r²SCAN predicts that the (001) surface of Ag2CdSiSe3S (Cm) has a γ_surf of 0.27 J m⁻².
AFQMC on cohesion (with the RPA's size correction) gives Cu2BeGeS4 (I-4) an AFQMC atomization energy per atom of 4.029 eV atom⁻¹ and a ratio of the correlation contribution to the total cohesive energy of 44 %.
r2SCAN+DMFT at 600 K with a fixed double counting, paramagnetic predicts that ilmenite-type nickel(II) titanate has a paramagnetic DMFT band gap of 3.8 eV, an instantaneous local moment from dynamical mean-field theory of 1.861 μ_B and a long-lived local magnetic moment (DMFT) of 1.81 μ_B.
r²SCAN gives Zr2IrAl3 (P63/mmc) a computed bandgap of 0.00 eV.